{"formula": "Rb2GeSe3", "sg": "C2/m", "xc": "r2SCAN+rVV10", "formation energy per atom [eV/atom]": -1.03}
{"formula": "VSb(SeO3)4", "sg": "P21/c", "xc": "DFT (r2SCAN)", "energy above the convex hull [meV per atom]": 0.0, "E_coh [eV/atom]": 4.05, "density ρ [g/cm³]": 4.28, "formation energy per atom including spin-orbit coupling [eV/atom]": -1.186, "experimental value": "VSb(SeO3)4 (Pa-3): density = 4.365 g/cm³ (X-ray diffraction)"}